Calculated properties

clean (0001) surface of ruthenium, surface Ru atom (bonded to 9 Ru, and to Cl of the adsorbate; level with the adsorbate-free surface's top heavy atom; one of 3 alike) beside intact adsorbed SiHCl3, surface concentration Γ = 0.99 nm⁻²
functional: PBEsol ΔSCF on r²SCAN+rVV10 geometries
remark: its lab check passed, but had no case like this; at best metastable, as a reacted form is lower
ruthenium 3d5/2 electron binding energy below the Fermi level after calibration against a single experimental peak: 279.71 eV
Ru 3d5/2 chemical shift referenced to the substrate's own Ru 3d5/2 line: -0.29 eV